Computed values

the F-for-O substitution in amorphous In-Ga oxide with 1 In to every 2 Ga (O site originally coordinated by two Ga at 1.94 and 1.97 Å and one In at 2.19 Å) was studied in HSE06 (remark: a learned potential made the glass; not checked against measurements; one site in one model; includes a lasting rearrangement of the glass), where its transition level below conduction band (+1/-1) equals -0.94 eV.
electron ionization of gaseous SrF with loss of a neutral fluorine atom to leave Sr⁺ + 2e⁻ was studied in ωB97M-V//ωB97X-D3(BJ) (remark: not checked against measurements), where its thermochemical threshold energy at 0 K equals 11.16 eV.
dissociative electron capture by gaseous SiOI2 to give SiI2 + O⁻ was studied in r²SCAN-D4//ωB97X-D3(BJ) (remark: not checked against measurements), where its thermochemical threshold energy at 0 K equals 4.15 eV.
Within rev-vdW-DF2//r²SCAN+rVV10, the reaction Ru(cymene)(chd) → Ru(chd)* + cymene* (Ru(cymene)(chd) = (1,3-cyclohexadiene)(p-cymene)ruthenium) on bare TiSi2 (C54) (001) (1.57 nm² of surface per supercell) (remark: r2SCAN+rVV10 missed its lab check on barriers; a higher saddle may lie on the way; a lower path may exist; its electronic state is in doubt; other bonds change too; the saddle covers only part of the step; the saddle may be that of another motion; the slab has a lower form) is found to have a transition-state energy (relative to the separated reactants) of -2.07 eV.
Within r²SCAN+rVV10, antipolar orthorhombic ZrO2 (space group Pbca) in which yttrium and silicon substitute for 12.5% and 6.25% of the cations, respectively, and 3.12% of the oxygen sites are left empty to compensate (cell and ions relaxed to zero stress, single Zr26Y4Si2O62 SQS cell) is found to have an effective coordination number of O of 3.0 and a mean bond length of O of 2.090 Å.
Within r2SCAN, Ti on Cu's site in Cu [Fm-3m] (108-site supercell) is found to have a Bader charge of Ti of 1.39 e, a shortest Ti-Cu distance of 2.57 Å, a displacement of Ti off the lattice site of 0.00 Å, a coordination number of Ti of 12, a relaxation volume of 5.2 Å³ and an isotropic value of the elastic dipole tensor of 5.3 eV.
A Zn atom (neighbours O at 1.93, 2.10 and 2.13 Å; H at 1.62 Å; nearest metal Zn at 2.87 Å; 1.62 Å from the defect) at an O vacancy holding two H (charge +2; as one H on metal and a hydroxyl; the missing O was bonded to 3 Zn; nearest metals Zn at 1.8 Å, Zn at 2.2 Å, Zn at 2.5 Å, Zn at 3.2 Å and In at 3.7 Å) in amorphous InGaZnO4 (cooled at 270 K/ps) was studied in r2SCAN (remark: such values missed their lab check; a learned potential made the glass; the sign means little, as η is near 1), where its quadrupole coupling C_Q of ⁶⁷Zn equals -27.9 MHz and its field-gradient asymmetry η equals 0.93.
Within rev-vdW-DF2, the band of the symmetric C-H stretch of CH3 bonded to Si (2 modes per cell) at the reacting site after the step O-H* + SiMe2(NMe2)2 → O-SiMe2(NMe2)* + HNMe2 on alpha-cristobalite SiO2 (101) surface carrying 4.9 × 10¹⁴ single silanols/cm² (computational cell 1.6 nm² in area) (remark: the product may have lower forms) is found to have a mean length of the stretching bonds of 1.103 Å.
The recoil ejection of NH4 from the surface of β-Si3N4(0001) with 6.0 NH2 and 6.0 NH per nm², then modified (added HCl: 2.7 per nm²) (kick along the outward normal to the group NH4 as a whole, which has no covalent bonds to the surface and whose N lies 1.01 Å below the highest atom, 1.50 nm² cell at 0 K) was studied in HSE06 on r²SCAN geometries (remark: not checked against measurements; it's an ion on the surface but leaves neutral, so this includes moving an electron), where its frozen-atom removal energy (to take neutral NH4 far away with every atom frozen) equals 6.17 eV.
Within HSE06-D3//r²SCAN+rVV10, CHF3 on Ge(100)-(2×1) with each dimer atom capped by a single Cl (intact molecule, surface coverage 0.78 nm^-2) (remark: not checked against measurements) is found to have an adsorption energy (negative if bound) of -0.15 eV.
Within ωB97M-V//ωB97X-D3(BJ), the product complex for the gas-phase ligand-exchange reaction MoO2F2 + Zn(C2H5)2 → MoO2(C2H5)F + Zn(C2H5)F (spin multiplicity 1) (remark: not checked against measurements) is found to have an enthalpy at 298 K relative to the separated reactants of -92.7 kJ/mol.
the F_O substitutional defect in the TiN(001)/m-HfO2(010)/TiN(001) heterostructure with 3.7 O/nm² in excess (interface 1, 2.0 Å from the electrode's outermost plane, site bonded to 2 Hf and 1 Ti, 9.4×10¹³ /cm²) was studied in HSE06 (remark: one site in one model; not checked against measurements), where its formation energy at the electrode's Fermi level (against F2 molecules and O2 molecules) equals -0.14 eV.
The etch step *NiBr + *Br → NiBr2(g) (the Ni is an adatom, and takes Br from the terrace) on NiAl(110) with 1.1 Br per nm² on its terrace (periodic surface cell, 0.92 nm² in area) was studied in transition-state theory on RPBE//r²SCAN+rVV10 (remark: not checked against measurements; the products lie above the transition state), where its log10 of the rate constant of crossing the barrier in s⁻¹ (25 °C) equals 11.4, its log10 of the rate constant of crossing the barrier in s⁻¹ (250 °C) equals 11.9 and its log10 of the rate constant of crossing the barrier in s⁻¹ (600 °C) equals 12.2.
A metal with a share of the trapped electrons at interstitial H (charge -1; with two electrons trapped on metals) in amorphous oxide with a metal composition of In:Ga:Zn = 1:3:6 was studied in LAK ΔSCF on r²SCAN geometries (remark: not checked against measurements; a learned potential made the glass; without the cell's charged background, about 0.2 eV higher per unit of positive charge; some sites may ionize in a larger cell; some sites include a lasting rearrangement of the glass; most sites are probably less stable than at charge +1), where its core-level In 3d binding-energy shift (relative to its element's mean in the defect-free film, mean over 11 sites where that is In) equals -0.51 eV, its core-level In 3d binding-energy shift (relative to its element's mean in the defect-free film, lowest of 11 sites where that is In) equals -0.99 eV, its core-level In 3d binding-energy shift (relative to its element's mean in the defect-free film, highest of 11 sites where that is In) equals -0.06 eV, its core-level Zn 2p binding-energy shift (relative to its element's mean in the defect-free film, mean over 10 sites where that is Zn) equals -0.16 eV, its core-level Zn 2p binding-energy shift (relative to its element's mean in the defect-free film, lowest of 10 sites where that is Zn) equals -1.17 eV and its core-level Zn 2p binding-energy shift (relative to its element's mean in the defect-free film, highest of 10 sites where that is Zn) equals 0.41 eV.
Within r2SCAN, interstitial Ru in wurtzite BeO [P63mc] is found to have a Bader charge of the Ru atom (defect charge +5) of 2.07 e, a Bader charge of the Ru atom (defect charge +4) of 1.74 e, a Bader charge of the Ru atom (defect charge +3) of 1.34 e, a Bader charge of the Ru atom (defect charge +2) of 0.86 e, a Bader charge of the Ru atom (defect charge +1) of 0.33 e and a Bader charge of the Ru atom (defect charge 0) of -0.30 e.
zinc-blende AlAs [F-43m, no. 216] was studied in PBEsol (partly with r²SCAN force constants) + 3- and 4-phonon and isotope scattering (remark: not checked against measurements), where its mean phonon scattering rate at 300 K (0.5 THz) equals 1.4 ns⁻¹, its mean phonon scattering rate at 300 K (1 THz) equals 3.3 ns⁻¹, its mean phonon scattering rate at 300 K (1.5 THz) equals 5.0 ns⁻¹, its mean phonon scattering rate at 300 K (2 THz) equals 14 ns⁻¹, its mean phonon scattering rate at 300 K (3 THz) equals 36 ns⁻¹ and its mean phonon scattering rate at 300 K (4 THz) equals 43 ns⁻¹.